Relaxed structures from a DFT study of these cases:
- a layer of atomic O on the Rh(100) surface; 5.2 O atoms/nm²
- subsurface interstitial O under the Rh(100) surface
- the transition state for diffusion of O into the Rh(100) surface
- inward diffusion of O at the Rh(100) surface
- outward diffusion of O at the Rh(100) surface

They can include metastable forms, forms that only their symmetry keeps from distorting, and reference structures, such as a clean host or a free molecule. Many lattices were held, and may come from another functional. Learned potentials proposed many of the starting structures, and made any amorphous part.

A slab (3 O and 48 Rh atoms), relaxed in rev-vdW-DF2 with the first 16 atoms held:
51
Lattice="7.6136 0 0 0 7.6136 0 0 0 23" pbc="T T F"
Rh 1.903 0 5.5
Rh 5.71 0 5.5
Rh 0 1.903 5.5
Rh 3.807 1.903 5.5
Rh 1.903 3.807 5.5
Rh 5.71 3.807 5.5
Rh 0 5.71 5.5
Rh 3.807 5.71 5.5
Rh 0 0 7.403
Rh 3.807 0 7.403
Rh 1.903 1.903 7.403
Rh 5.71 1.903 7.403
Rh 0 3.807 7.403
Rh 3.807 3.807 7.403
Rh 1.903 5.71 7.403
Rh 5.71 5.71 7.403
Rh 1.903 0 9.298
Rh 5.71 0 9.292
Rh 0.004 1.907 9.296
Rh 3.803 1.907 9.296
Rh 1.903 3.807 9.303
Rh 5.71 3.807 9.298
Rh 0.004 5.707 9.296
Rh 3.803 5.707 9.296
Rh 3.815 0 11.21
Rh 7.606 0 11.21
Rh 1.903 1.9 11.222
Rh 5.71 1.895 11.21
Rh 3.81 3.807 11.222
Rh 7.61 3.807 11.222
Rh 1.903 5.714 11.222
Rh 5.71 5.718 11.21
Rh 1.903 0 13.093
Rh 5.71 0 13.124
Rh 0.012 1.915 13.092
Rh 3.795 1.915 13.092
Rh 5.71 3.807 13.093
Rh 0.012 5.698 13.092
Rh 3.795 5.698 13.092
Rh 1.903 3.807 13.21
Rh 3.827 0 15.004
Rh 7.592 0 15.003
Rh 1.903 1.856 14.99
Rh 5.71 1.883 15.004
Rh 3.854 3.807 14.99
Rh 7.566 3.807 14.99
Rh 5.71 5.731 15.003
Rh 1.903 5.758 14.99
O 1.906 0 16.016
O 5.712 0 16.037
O 5.71 3.806 16.016

A slab (3 O and 48 Rh atoms), relaxed in rev-vdW-DF2 with the first 16 atoms held:
51
Lattice="7.6136 0 0 0 7.6136 0 0 0 23" pbc="T T F"
Rh 1.903 0 5.5
Rh 5.71 0 5.5
Rh 0 1.903 5.5
Rh 3.807 1.903 5.5
Rh 1.903 3.807 5.5
Rh 5.71 3.807 5.5
Rh 0 5.71 5.5
Rh 3.807 5.71 5.5
Rh 0 0 7.403
Rh 3.807 0 7.403
Rh 1.903 1.903 7.403
Rh 5.71 1.903 7.403
Rh 0 3.807 7.403
Rh 3.807 3.807 7.403
Rh 1.903 5.71 7.403
Rh 5.71 5.71 7.403
Rh 1.904 0.002 9.301
Rh 5.707 0.005 9.292
Rh 0.006 1.903 9.292
Rh 3.803 1.899 9.3
Rh 1.904 3.805 9.3
Rh 5.708 3.806 9.292
Rh 0.004 5.714 9.296
Rh 3.801 5.709 9.295
Rh 7.595 0.004 11.209
Rh 1.895 1.897 11.222
Rh 5.712 1.905 11.225
Rh 3.813 3.806 11.217
Rh 7.592 3.81 11.19
Rh 1.908 5.712 11.218
Rh 5.712 5.717 11.195
Rh 3.821 7.609 11.243
Rh 1.922 0.009 13.108
Rh 3.802 1.903 13.102
Rh 1.917 3.799 13.081
Rh 5.714 3.787 13.087
Rh 3.813 5.732 13.132
Rh 7.609 5.709 13.055
Rh 5.72 0.001 13.163
Rh 7.599 1.896 13.156
Rh 1.892 1.902 14.924
Rh 0.097 3.833 14.952
Rh 3.725 3.812 14.982
Rh 5.745 5.594 15.038
Rh 1.929 5.715 14.959
Rh 0.016 7.557 14.985
Rh 3.791 7.577 15.037
Rh 5.802 2.02 15.119
O 0.204 5.768 16.02
O 5.302 3.862 16.101
O 4.887 0.8 16.296

A slab (3 O and 48 Rh atoms), relaxed in rev-vdW-DF2 with the first 16 atoms held:
51
Lattice="7.6136 0 0 0 7.6136 0 0 0 23" pbc="T T F"
Rh 1.903 0 5.5
Rh 5.71 0 5.5
Rh 0 1.903 5.5
Rh 3.807 1.903 5.5
Rh 1.903 3.807 5.5
Rh 5.71 3.807 5.5
Rh 0 5.71 5.5
Rh 3.807 5.71 5.5
Rh 0 0 7.403
Rh 3.807 0 7.403
Rh 1.903 1.903 7.403
Rh 5.71 1.903 7.403
Rh 0 3.807 7.403
Rh 3.807 3.807 7.403
Rh 1.903 5.71 7.403
Rh 5.71 5.71 7.403
Rh 1.907 0.003 9.299
Rh 5.708 0.003 9.296
Rh 3.807 1.902 9.301
Rh 7.613 1.904 9.297
Rh 1.909 3.803 9.298
Rh 5.705 3.802 9.297
Rh 0.001 5.709 9.291
Rh 3.809 5.709 9.298
Rh 1.885 1.905 11.226
Rh 5.722 1.905 11.22
Rh 0.001 3.82 11.212
Rh 3.806 3.8 11.227
Rh 1.907 5.71 11.218
Rh 5.723 5.71 11.203
Rh 0.001 7.598 11.209
Rh 3.807 7.612 11.21
Rh 1.905 0.016 13.095
Rh 5.703 0.004 13.1
Rh 7.605 1.911 13.103
Rh 1.904 3.795 13.097
Rh 5.71 3.803 13.1
Rh 3.789 5.719 13.077
Rh 7.607 5.729 13.135
Rh 3.811 1.911 13.16
Rh 3.8 0.098 14.936
Rh 1.777 1.913 15.008
Rh 5.841 1.911 15.012
Rh 3.801 3.72 15.003
Rh 7.595 3.977 15.022
Rh 5.55 5.725 14.98
Rh 2.046 5.735 15.053
Rh 7.583 7.451 15.101
O -0.001 1.666 16.035
O 3.855 5.408 16.075
O 0.355 5.682 16.101

A slab (3 O and 48 Rh atoms), relaxed in rev-vdW-DF2 with the first 16 atoms held:
51
Lattice="7.6136 0 0 0 7.6136 0 0 0 23" pbc="T T F"
Rh 1.903 0 5.5
Rh 5.71 0 5.5
Rh 0 1.903 5.5
Rh 3.807 1.903 5.5
Rh 1.903 3.807 5.5
Rh 5.71 3.807 5.5
Rh 0 5.71 5.5
Rh 3.807 5.71 5.5
Rh 0 0 7.403
Rh 3.807 0 7.403
Rh 1.903 1.903 7.403
Rh 5.71 1.903 7.403
Rh 0 3.807 7.403
Rh 3.807 3.807 7.403
Rh 1.903 5.71 7.403
Rh 5.71 5.71 7.403
Rh 1.903 0.001 9.295
Rh 0 1.903 9.298
Rh 3.807 1.903 9.293
Rh 1.905 3.808 9.295
Rh 5.711 3.806 9.295
Rh 0 5.71 9.293
Rh 3.807 5.71 9.295
Rh 5.709 7.612 9.295
Rh 1.909 1.907 11.206
Rh 5.705 1.9 11.206
Rh 0.004 3.812 11.206
Rh 3.811 3.808 11.222
Rh 1.905 5.715 11.222
Rh 5.709 5.706 11.222
Rh 3.802 7.613 11.222
Rh 7.61 7.608 11.206
Rh 0 1.904 13.041
Rh 5.71 0 13.094
Rh 1.904 3.807 13.094
Rh 5.683 3.834 13.125
Rh 3.807 5.71 13.098
Rh 1.931 7.586 13.125
Rh 3.807 1.903 13.162
Rh 0 5.71 13.162
Rh 0.021 0.034 14.954
Rh 3.778 0.068 15.041
Rh 1.87 1.882 14.954
Rh 5.744 1.925 14.954
Rh 3.836 3.739 15.041
Rh 7.593 3.774 14.954
Rh 1.836 5.739 15.041
Rh 5.778 5.681 15.041
O 0 1.902 15.988
O 2.768 4.672 16.282
O 4.847 6.75 16.283

A slab (3 O and 48 Rh atoms), relaxed in rev-vdW-DF2 with the first 16 atoms held:
51
Lattice="7.6136 0 0 0 7.6136 0 0 0 23" pbc="T T F"
Rh 1.903 0 5.5
Rh 5.71 0 5.5
Rh 0 1.903 5.5
Rh 3.807 1.903 5.5
Rh 1.903 3.807 5.5
Rh 5.71 3.807 5.5
Rh 0 5.71 5.5
Rh 3.807 5.71 5.5
Rh 0 0 7.403
Rh 3.807 0 7.403
Rh 1.903 1.903 7.403
Rh 5.71 1.903 7.403
Rh 0 3.807 7.403
Rh 3.807 3.807 7.403
Rh 1.903 5.71 7.403
Rh 5.71 5.71 7.403
Rh 1.905 0 9.294
Rh 0.002 1.906 9.295
Rh 3.806 1.903 9.294
Rh 1.907 3.81 9.297
Rh 5.711 3.808 9.294
Rh 0 5.709 9.294
Rh 3.803 5.707 9.297
Rh 5.708 7.611 9.295
Rh 7.61 0.004 11.196
Rh 1.911 1.905 11.214
Rh 5.714 1.9 11.197
Rh 0.002 3.815 11.214
Rh 3.813 3.801 11.236
Rh 1.897 5.716 11.236
Rh 5.708 5.702 11.214
Rh 3.799 7.612 11.214
Rh 5.712 0.001 13.053
Rh 3.8 1.923 13.148
Rh 7.612 1.902 13.053
Rh 1.907 3.811 13.096
Rh 5.691 3.814 13.149
Rh 0.019 5.703 13.149
Rh 3.803 5.706 13.096
Rh 1.91 7.594 13.148
Rh 3.833 0.025 14.971
Rh 7.601 0.015 14.991
Rh 1.877 1.878 14.971
Rh 5.723 1.888 14.992
Rh 7.588 3.778 14.972
Rh 5.736 5.74 14.972
Rh 1.859 5.755 15.05
Rh 3.852 3.761 15.05
O 0.152 2.05 16.026
O 5.56 7.47 16.025
O 2.855 4.758 16.309

A slab (3 O and 48 Rh atoms), relaxed in rev-vdW-DF2 with the first 16 atoms held:
51
Lattice="7.6136 0 0 0 7.6136 0 0 0 23" pbc="T T F"
Rh 1.903 0 5.5
Rh 5.71 0 5.5
Rh 0 1.903 5.5
Rh 3.807 1.903 5.5
Rh 1.903 3.807 5.5
Rh 5.71 3.807 5.5
Rh 0 5.71 5.5
Rh 3.807 5.71 5.5
Rh 0 0 7.403
Rh 3.807 0 7.403
Rh 1.903 1.903 7.403
Rh 5.71 1.903 7.403
Rh 0 3.807 7.403
Rh 3.807 3.807 7.403
Rh 1.903 5.71 7.403
Rh 5.71 5.71 7.403
Rh 1.903 0.001 9.302
Rh 5.711 0 9.294
Rh 0.002 1.903 9.292
Rh 3.806 1.904 9.302
Rh 1.904 3.805 9.292
Rh 5.711 3.806 9.306
Rh 0.001 5.709 9.306
Rh 3.807 5.709 9.294
Rh 1.897 1.91 11.212
Rh 5.726 1.888 11.208
Rh 0.008 3.799 11.206
Rh 3.813 3.811 11.225
Rh 1.918 5.694 11.208
Rh 5.701 5.719 11.217
Rh 3.81 7.61 11.219
Rh 7.609 7.608 11.225
Rh 1.914 -0.001 13.056
Rh 3.807 1.892 13.056
Rh 7.607 1.909 13.123
Rh 1.898 3.813 13.124
Rh 5.709 3.804 13.071
Rh 0.003 5.711 13.071
Rh 3.811 5.712 13.151
Rh 5.708 7.609 13.151
Rh 7.551 3.87 14.944
Rh 3.713 0.093 15.017
Rh 5.635 2 14.983
Rh 1.807 5.785 14.983
Rh 1.107 0.917 15.26
Rh 2.89 2.7 15.26
Rh 4.872 4.634 15.338
Rh 6.787 6.549 15.339
O 6.92 0.838 16.007
O 2.969 4.5 16.007
O 4.927 6.494 16.05

A slab (3 O and 48 Rh atoms), relaxed in rev-vdW-DF2 with the first 16 atoms held:
51
Lattice="7.6136 0 0 0 7.6136 0 0 0 23" pbc="T T F"
Rh 1.903 0 5.5
Rh 5.71 0 5.5
Rh 0 1.903 5.5
Rh 3.807 1.903 5.5
Rh 1.903 3.807 5.5
Rh 5.71 3.807 5.5
Rh 0 5.71 5.5
Rh 3.807 5.71 5.5
Rh 0 0 7.403
Rh 3.807 0 7.403
Rh 1.903 1.903 7.403
Rh 5.71 1.903 7.403
Rh 0 3.807 7.403
Rh 3.807 3.807 7.403
Rh 1.903 5.71 7.403
Rh 5.71 5.71 7.403
Rh 1.902 0.001 9.294
Rh 5.708 0.002 9.303
Rh 0 1.901 9.294
Rh 3.806 1.904 9.297
Rh 1.907 3.803 9.299
Rh 5.71 3.808 9.293
Rh 0.004 5.707 9.3
Rh 3.809 5.71 9.294
Rh 0.011 0.002 11.216
Rh 1.897 1.895 11.217
Rh 5.733 1.909 11.197
Rh 3.815 3.813 11.217
Rh 7.611 3.81 11.227
Rh 1.901 5.713 11.227
Rh 5.708 5.699 11.216
Rh 3.801 7.591 11.197
Rh 1.869 0.01 13.149
Rh 5.693 0.017 13.082
Rh 3.815 1.895 13.061
Rh 7.593 1.901 13.112
Rh 1.915 3.796 13.059
Rh 5.7 3.841 13.149
Rh 3.809 5.731 13.113
Rh 0.087 5.622 13.162
O 6.7 6.62 14.566
Rh 3.776 0.087 14.927
Rh 5.623 1.934 14.927
Rh 2.01 1.949 14.967
Rh 3.762 3.7 14.968
Rh 7.608 3.732 15.047
Rh 1.977 5.716 15.048
Rh 0.058 0.427 15.459
Rh 5.278 5.655 15.465
O 0.569 2.174 16.277
O 3.532 5.139 16.279

A slab (3 O and 48 Rh atoms), relaxed in rev-vdW-DF2 with the first 16 atoms held:
51
Lattice="7.6136 0 0 0 7.6136 0 0 0 23" pbc="T T F"
Rh 1.903 0 5.5
Rh 5.71 0 5.5
Rh 0 1.903 5.5
Rh 3.807 1.903 5.5
Rh 1.903 3.807 5.5
Rh 5.71 3.807 5.5
Rh 0 5.71 5.5
Rh 3.807 5.71 5.5
Rh 0 0 7.403
Rh 3.807 0 7.403
Rh 1.903 1.903 7.403
Rh 5.71 1.903 7.403
Rh 0 3.807 7.403
Rh 3.807 3.807 7.403
Rh 1.903 5.71 7.403
Rh 5.71 5.71 7.403
Rh 5.71 0.005 9.305
Rh 0 1.903 9.294
Rh 3.804 1.903 9.298
Rh 1.906 3.805 9.296
Rh 5.707 3.809 9.294
Rh 0.001 5.707 9.302
Rh 3.812 5.709 9.294
Rh 1.905 7.612 9.297
Rh 0.002 0.004 11.217
Rh 1.888 1.898 11.198
Rh 5.711 1.906 11.218
Rh 3.818 3.816 11.22
Rh 7.608 3.808 11.223
Rh 1.902 5.711 11.214
Rh 5.709 5.696 11.227
Rh 3.809 7.591 11.197
Rh 5.698 0.023 13.104
Rh 0 1.905 13.091
Rh 3.824 1.896 13.075
Rh 1.913 3.797 13.067
Rh 5.691 3.838 13.142
Rh 0.086 5.619 13.15
Rh 3.809 5.729 13.123
Rh 1.882 7.607 13.12
O 6.655 6.545 14.567
Rh 3.773 0.085 14.931
Rh 1.985 1.931 14.877
Rh 5.654 1.946 15.02
Rh 0.076 3.738 15.04
Rh 3.746 3.673 14.994
Rh 1.955 5.737 15.059
Rh 0.147 0.332 15.388
Rh 5.215 5.664 15.517
O 7.262 2.112 16.193
O 3.472 5.113 16.298

A slab (3 O and 48 Rh atoms), relaxed in rev-vdW-DF2 with the first 16 atoms held:
51
Lattice="7.6136 0 0 0 7.6136 0 0 0 23" pbc="T T F"
Rh 1.903 0 5.5
Rh 5.71 0 5.5
Rh 0 1.903 5.5
Rh 3.807 1.903 5.5
Rh 1.903 3.807 5.5
Rh 5.71 3.807 5.5
Rh 0 5.71 5.5
Rh 3.807 5.71 5.5
Rh 0 0 7.403
Rh 3.807 0 7.403
Rh 1.903 1.903 7.403
Rh 5.71 1.903 7.403
Rh 0 3.807 7.403
Rh 3.807 3.807 7.403
Rh 1.903 5.71 7.403
Rh 5.71 5.71 7.403
Rh 5.71 0.001 9.294
Rh 3.807 1.898 9.302
Rh 7.609 1.902 9.291
Rh 1.908 3.808 9.294
Rh 5.709 3.811 9.305
Rh 3.806 5.71 9.298
Rh 7.613 5.71 9.296
Rh 1.902 7.612 9.295
Rh 3.804 0.003 11.219
Rh 7.61 0.007 11.212
Rh 1.899 1.914 11.21
Rh 5.718 1.894 11.218
Rh 0.006 3.786 11.192
Rh 3.8 3.805 11.23
Rh 1.908 5.701 11.218
Rh 5.696 5.717 11.206
Rh 5.726 0.013 13.137
Rh 3.714 1.84 13.12
Rh 0.003 1.913 13.112
Rh 1.918 3.812 13.138
Rh 5.749 3.852 13.08
Rh 0.014 5.711 13.075
Rh 3.805 5.713 13.132
Rh 1.898 7.587 13.088
O 4.766 2.81 14.512
Rh 0.008 3.898 14.934
Rh 5.701 5.709 14.938
Rh 3.835 0.014 14.959
Rh 1.848 5.793 15.029
Rh 0.019 7.472 14.972
Rh 1.83 1.887 15.051
Rh 6.154 1.832 15.456
Rh 3.606 4 15.532
O 0.281 1.309 16.278
O 2.585 5.114 16.627

A slab (3 O and 48 Rh atoms), relaxed in rev-vdW-DF2 with the first 16 atoms held:
51
Lattice="7.6136 0 0 0 7.6136 0 0 0 23" pbc="T T F"
Rh 1.903 0 5.5
Rh 5.71 0 5.5
Rh 0 1.903 5.5
Rh 3.807 1.903 5.5
Rh 1.903 3.807 5.5
Rh 5.71 3.807 5.5
Rh 0 5.71 5.5
Rh 3.807 5.71 5.5
Rh 0 0 7.403
Rh 3.807 0 7.403
Rh 1.903 1.903 7.403
Rh 5.71 1.903 7.403
Rh 0 3.807 7.403
Rh 3.807 3.807 7.403
Rh 1.903 5.71 7.403
Rh 5.71 5.71 7.403
Rh 5.705 0.005 9.313
Rh 3.812 1.899 9.312
Rh 7.586 1.9 9.283
Rh 1.898 3.812 9.306
Rh 5.738 3.811 9.282
Rh 0.003 5.706 9.318
Rh 3.811 5.738 9.283
Rh 1.9 7.586 9.282
Rh 1.767 1.762 11.106
Rh 3.947 3.942 11.106
Rh 5.718 1.901 11.264
Rh 7.606 3.818 11.27
Rh 1.894 5.718 11.269
Rh 5.744 5.742 11.271
Rh 3.809 7.606 11.265
Rh 7.582 7.579 11.27
O 2.836 2.872 12.253
Rh 0.002 1.91 13.141
Rh 3.799 5.707 13.141
Rh 5.716 3.813 13.184
Rh 1.897 7.608 13.183
Rh 5.727 7.598 13.187
Rh 7.575 5.748 13.284
Rh 3.941 1.771 13.402
Rh 1.748 3.963 13.384
Rh 0.004 0.034 15.083
Rh 1.882 1.902 15.092
Rh 5.762 1.892 15.124
Rh 3.808 3.826 15.091
Rh 5.673 5.706 15.084
Rh 3.815 7.563 15.123
Rh 7.544 3.825 15.154
Rh 1.886 5.78 15.152
O 0.036 1.933 16.119
O 3.786 5.681 16.119

A slab (3 O and 48 Rh atoms), relaxed in rev-vdW-DF2 with the first 16 atoms held:
51
Lattice="7.6136 0 0 0 7.6136 0 0 0 23" pbc="T T F"
Rh 1.903 0 5.5
Rh 5.71 0 5.5
Rh 0 1.903 5.5
Rh 3.807 1.903 5.5
Rh 1.903 3.807 5.5
Rh 5.71 3.807 5.5
Rh 0 5.71 5.5
Rh 3.807 5.71 5.5
Rh 0 0 7.403
Rh 3.807 0 7.403
Rh 1.903 1.903 7.403
Rh 5.71 1.903 7.403
Rh 0 3.807 7.403
Rh 3.807 3.807 7.403
Rh 1.903 5.71 7.403
Rh 5.71 5.71 7.403
Rh 7.611 5.708 9.234
Rh 1.916 0.012 9.293
Rh 5.697 0.014 9.294
Rh 0.002 1.902 9.308
Rh 3.805 1.902 9.314
Rh 1.917 3.794 9.294
Rh 5.694 3.791 9.295
Rh 3.806 5.712 9.308
Rh 7.609 0.065 11.214
Rh 1.898 1.903 11.247
Rh 7.609 3.74 11.215
Rh 1.968 5.705 11.214
Rh 5.643 5.706 11.215
Rh 3.806 7.609 11.247
Rh 5.7 1.902 11.266
Rh 3.806 3.797 11.267
O 0 5.71 11.921
Rh 3.816 1.912 13.134
Rh 0.014 1.906 13.178
Rh 1.892 3.825 13.199
Rh 5.721 3.818 13.192
Rh 3.809 5.724 13.178
Rh 1.889 7.599 13.203
Rh 5.729 7.603 13.199
Rh 0.01 5.72 13.838
Rh 3.818 0.095 14.977
Rh 1.999 1.914 14.977
Rh 5.644 1.912 15.074
Rh 3.816 3.74 15.074
Rh 0.058 0.185 15.245
Rh 0.05 3.63 15.225
Rh 2.088 5.768 15.245
Rh 5.534 5.76 15.226
O 7.226 1.91 16.251
O 3.814 5.322 16.251

A slab (3 O and 48 Rh atoms), relaxed in rev-vdW-DF2 with the first 16 atoms held:
51
Lattice="7.6136 0 0 0 7.6136 0 0 0 23" pbc="T T F"
Rh 1.903 0 5.5
Rh 5.71 0 5.5
Rh 0 1.903 5.5
Rh 3.807 1.903 5.5
Rh 1.903 3.807 5.5
Rh 5.71 3.807 5.5
Rh 0 5.71 5.5
Rh 3.807 5.71 5.5
Rh 0 0 7.403
Rh 3.807 0 7.403
Rh 1.903 1.903 7.403
Rh 5.71 1.903 7.403
Rh 0 3.807 7.403
Rh 3.807 3.807 7.403
Rh 1.903 5.71 7.403
Rh 5.71 5.71 7.403
Rh 3.807 1.904 9.22
Rh 0 1.903 9.292
Rh 1.888 3.822 9.303
Rh 5.726 3.822 9.303
Rh 0 5.71 9.317
Rh 3.807 5.71 9.292
Rh 1.888 7.598 9.303
Rh 5.725 7.598 9.303
Rh 1.762 1.904 11.253
O 3.807 1.903 11.348
Rh 5.853 1.904 11.252
Rh 0.001 3.839 11.278
Rh 3.807 3.949 11.254
Rh 1.873 5.71 11.276
Rh 5.743 5.71 11.28
Rh 3.808 7.471 11.253
Rh 0 7.582 11.277
Rh -0.001 1.903 13.17
Rh 1.896 3.815 13.202
Rh 5.719 3.815 13.201
Rh 3.805 5.709 13.171
Rh 1.896 7.605 13.202
Rh 5.718 7.607 13.201
Rh 7.612 5.71 13.265
Rh 3.806 1.904 13.449
Rh 1.85 1.902 15.103
Rh 5.762 1.903 15.103
Rh -0.001 3.806 15.084
Rh 3.805 3.859 15.103
Rh 1.903 5.709 15.079
Rh 5.707 5.712 15.083
Rh 3.802 7.563 15.103
Rh 7.612 7.613 15.08
O -0.001 1.913 16.117
O 3.819 5.712 16.117

A slab (3 O and 48 Rh atoms), relaxed in rev-vdW-DF2 with the first 16 atoms held:
51
Lattice="7.6136 0 0 0 7.6136 0 0 0 23" pbc="T T F"
Rh 1.903 0 5.5
Rh 5.71 0 5.5
Rh 0 1.903 5.5
Rh 3.807 1.903 5.5
Rh 1.903 3.807 5.5
Rh 5.71 3.807 5.5
Rh 0 5.71 5.5
Rh 3.807 5.71 5.5
Rh 0 0 7.403
Rh 3.807 0 7.403
Rh 1.903 1.903 7.403
Rh 5.71 1.903 7.403
Rh 0 3.807 7.403
Rh 3.807 3.807 7.403
Rh 1.903 5.71 7.403
Rh 5.71 5.71 7.403
Rh 1.906 0.045 9.28
Rh 5.708 0.004 9.319
Rh 3.816 1.901 9.32
Rh 7.603 1.902 9.313
Rh 1.906 3.762 9.278
Rh 5.71 3.802 9.318
Rh 3.854 5.708 9.281
Rh 7.567 5.71 9.281
Rh 1.9 5.712 10.93
Rh 1.909 1.901 11.244
Rh 0 0.002 11.259
Rh 5.71 1.907 11.261
Rh 0.003 3.805 11.252
Rh 3.813 3.798 11.277
Rh 5.721 5.705 11.261
Rh 3.809 7.613 11.259
O 1.92 5.68 12.825
Rh 7.591 1.902 13.128
Rh 5.708 0.013 13.18
Rh 3.821 1.919 13.233
Rh 5.698 3.808 13.196
Rh 1.906 0.075 13.274
Rh 1.896 3.704 13.266
Rh 3.903 5.72 13.282
Rh 7.549 5.715 13.357
Rh 3.841 0.047 15.077
Rh 7.554 0.06 15.143
Rh 1.876 1.874 15.11
Rh 5.679 1.914 15.057
Rh 7.544 3.742 15.116
Rh 5.718 5.736 15.081
Rh 3.831 3.769 15.186
Rh 1.812 5.802 15.382
O 0.065 1.896 16.141
O 2.939 4.798 16.496

A slab (3 O and 48 Rh atoms), relaxed in rev-vdW-DF2 with the first 16 atoms held:
51
Lattice="7.6136 0 0 0 7.6136 0 0 0 23" pbc="T T F"
Rh 1.903 0 5.5
Rh 5.71 0 5.5
Rh 0 1.903 5.5
Rh 3.807 1.903 5.5
Rh 1.903 3.807 5.5
Rh 5.71 3.807 5.5
Rh 0 5.71 5.5
Rh 3.807 5.71 5.5
Rh 0 0 7.403
Rh 3.807 0 7.403
Rh 1.903 1.903 7.403
Rh 5.71 1.903 7.403
Rh 0 3.807 7.403
Rh 3.807 3.807 7.403
Rh 1.903 5.71 7.403
Rh 5.71 5.71 7.403
Rh 5.712 0.018 9.295
Rh 0 1.889 9.293
Rh 3.816 1.91 9.305
Rh 1.918 3.807 9.293
Rh 5.704 3.806 9.301
Rh 0.001 5.716 9.301
Rh 3.789 5.708 9.295
Rh 1.897 7.605 9.305
Rh 5.62 5.8 11.145
Rh 0.007 0.002 11.245
Rh 3.794 0.012 11.205
Rh 1.929 1.877 11.207
Rh 0.1 3.707 11.155
Rh 3.805 3.8 11.245
Rh 5.714 1.913 11.272
Rh 1.894 5.706 11.272
O 6.665 4.755 12.426
Rh 1.939 0.027 13.098
Rh 5.718 0.004 13.129
Rh 0.003 1.909 13.146
Rh 3.78 1.868 13.098
Rh 1.897 3.804 13.146
Rh 3.802 5.703 13.129
Rh 5.521 3.615 13.566
Rh 0.192 5.899 13.566
Rh 1.981 1.825 14.998
Rh 5.668 5.752 15.029
Rh 3.856 7.565 15.006
Rh 0.065 3.742 15.117
Rh 7.183 0.453 15.26
Rh 3.354 4.238 15.26
Rh 4.904 2.146 15.532
Rh 1.662 6.516 15.531
O 6.755 2.178 16.125
O 1.629 4.665 16.126

A slab (3 O and 48 Rh atoms), relaxed in rev-vdW-DF2 with the first 16 atoms held:
51
Lattice="7.6136 0 0 0 7.6136 0 0 0 23" pbc="T T F"
Rh 1.903 0 5.5
Rh 5.71 0 5.5
Rh 0 1.903 5.5
Rh 3.807 1.903 5.5
Rh 1.903 3.807 5.5
Rh 5.71 3.807 5.5
Rh 0 5.71 5.5
Rh 3.807 5.71 5.5
Rh 0 0 7.403
Rh 3.807 0 7.403
Rh 1.903 1.903 7.403
Rh 5.71 1.903 7.403
Rh 0 3.807 7.403
Rh 3.807 3.807 7.403
Rh 1.903 5.71 7.403
Rh 5.71 5.71 7.403
Rh 3.803 1.907 9.301
Rh 7.612 1.903 9.294
Rh 1.9 3.81 9.298
Rh 5.711 3.805 9.293
Rh 0.001 5.71 9.297
Rh 3.807 5.712 9.294
Rh 1.906 7.612 9.293
Rh 5.712 7.612 9.304
Rh 0.006 0.022 11.196
Rh 1.906 1.901 11.228
Rh 5.712 1.915 11.217
Rh 3.809 3.804 11.228
Rh 7.606 3.8 11.217
Rh 1.91 5.718 11.217
Rh 5.689 5.704 11.195
Rh 3.796 7.612 11.217
Rh 7.611 1.882 13.112
Rh 1.892 3.818 13.059
Rh 5.721 3.774 13.149
Rh 3.828 5.713 13.112
Rh 7.606 5.718 13.06
Rh 1.936 7.603 13.149
Rh 5.729 7.595 13.081
Rh 3.718 1.992 13.162
O 4.721 0.989 14.561
Rh 5.798 5.681 14.927
Rh 0.029 7.526 14.927
Rh 1.829 1.895 15.048
Rh 0.047 3.914 14.966
Rh 3.815 3.881 15.048
Rh 1.797 5.663 14.966
Rh 6.137 1.964 15.457
Rh 3.746 7.187 15.458
O 0.27 2.472 16.275
O 3.238 5.441 16.275

A slab (3 O and 48 Rh atoms), relaxed in rev-vdW-DF2 with the first 16 atoms held:
51
Lattice="7.6136 0 0 0 7.6136 0 0 0 23" pbc="T T F"
Rh 1.903 0 5.5
Rh 5.71 0 5.5
Rh 0 1.903 5.5
Rh 3.807 1.903 5.5
Rh 1.903 3.807 5.5
Rh 5.71 3.807 5.5
Rh 0 5.71 5.5
Rh 3.807 5.71 5.5
Rh 0 0 7.403
Rh 3.807 0 7.403
Rh 1.903 1.903 7.403
Rh 5.71 1.903 7.403
Rh 0 3.807 7.403
Rh 3.807 3.807 7.403
Rh 1.903 5.71 7.403
Rh 5.71 5.71 7.403
Rh -0.001 1.902 9.298
Rh 3.807 1.903 9.291
Rh 1.899 3.81 9.298
Rh 5.715 3.81 9.297
Rh 0 5.711 9.301
Rh 3.808 5.711 9.297
Rh 1.9 7.61 9.296
Rh 5.714 7.61 9.295
Rh 3.805 0.006 11.207
Rh 1.898 1.905 11.214
Rh 5.699 1.904 11.202
Rh 0 3.817 11.224
Rh 3.805 3.789 11.212
Rh 1.918 5.71 11.227
Rh 5.701 5.71 11.222
Rh 0 7.608 11.218
Rh 0.015 1.9 13.069
Rh 3.808 1.918 13.119
Rh 1.898 3.825 13.094
Rh 5.718 3.818 13.092
Rh 3.814 5.716 13.106
Rh 1.901 7.594 13.097
Rh 5.713 7.603 13.101
Rh 7.611 5.713 13.208
Rh 5.829 1.906 14.943
Rh 3.827 0.16 15.009
Rh 1.814 1.902 15.014
Rh 0.008 3.832 14.981
Rh 2.026 5.721 15.017
Rh 5.587 5.719 15.02
Rh 0.007 7.581 14.979
Rh 3.835 3.663 15.084
O 7.566 1.927 16.032
O 3.81 5.465 16.044
O 3.49 1.867 16.096
